Q: What does optB86b-vdW give for GeAl (space group Cmmm)?
A: The volume per atom is 18 Å³/atom.

Q: What does DFT (LDA) give for silver bismuth antimonide (Ag5Bi3Sb4) (space group Pmm2, No. 25)?
A: The volume per atom is 24 Å³/atom.